First-principles data

We ran r2SCAN on ScZr2Cu (space group Immm) and found that its formation energy is -0.05 eV/atom.

We ran r2SCAN+rVV10 shifted to the HSE06 gap on AcH₂NO₅ (space group P2₁) and found that its index of refraction at 589 nm approximately perpendicular to the bc-plane is 1.68, its b-axis refractive index at 589 nm is 1.77 and its refractive index at 6° from [001] at a wavelength of 589 nm is 1.83.

When Ca₂CrO₆Rh (space group P2₁/c) is calculated with r2SCAN+U, the absolute value of the nuclear quadrupole coupling constant of chromium is 11.6 MHz, the highest-frequency Cr NQR line is 6.09 MHz, the Vzz(Rh) is 9.09 ×10²¹ V/m² and the quadrupole asymmetry parameter for rhodium is 0.24.

When Ag₂Cr₂MnS₆ (space group C2/m) is calculated with r2SCAN, the shear modulus μ is 15.5 GPa, the elastic modulus (E) is 41.7 GPa, the lateral contraction ratio ν is 0.35, the ρ_calc is 4.18 g/cc, the bulk modulus under hydrostatic loading is 27.1 GPa and the universal anisotropy index A^U is 54.